First-principles data

- SnAl7Ba2 in P-4m2, #115: r2SCAN+SOC calculated band gap Eg 0.0 eV
- Cu2HgSnTe4 in I-42m: HSE06 hybrid DFT calculated band gap Eg 0.4 eV
- In5P2AsNSb in Cm, #8: mTASK calculated band gap Eg 0.0 eV
- Zn2PAt in I-42d, #122: N12-SX calculated band gap Eg 2.3 eV
- Pt5Rh in C2/m, #12, +3.6% uniaxial strain along [100]: HSEsol calculated band gap Eg 0.0 eV
- AuCaSrSb in F-43m, #216, +1.5% uniaxial strain along [100], other dimensions held: DD-r2SCANH calculated band gap Eg 0.8 eV
- Zn2CdSeTe2 in I-4m2, #119: HSE06 hybrid DFT calculated band gap Eg 1.7 eV
- InGa3P3Bi in R3m, #160: TM calculated band gap Eg 0.0 eV